Computed values

Within DD-PBE0 on HSE06 geometries, Ni on La's site in hexagonal La2O3 (P-3m1) (charge +1, spin 2, about Cs symmetry, nucleus: Ni with 4 O at 1.86 to 1.93 Å, part of the defect and with the most spin) (remark: transition-metal guests' couplings missed their lab check; a lower, rearranged state exists; the orbital term is left out, and may be large) is found to have a dipolar hyperfine parameter T for ⁶¹Ni (A_∥ = A_iso + 2T) of 14.7 MHz. The Ni_i-S_Si associate in diamond cubic Si (charge +1, spin 1/2, about C1 symmetry, nucleus: Ni with 1 S at 2.22 Å and 5 Si at 2.28 to 2.57 Å, part of the defect and with the most spin) was studied in HSE06 (remark: transition-metal guests' couplings missed their lab check; the orbital term is left out, and may be large), where its dipolar hyperfine parameter T for ⁶¹Ni (A_∥ = A_iso + 2T) equals 21.3 MHz.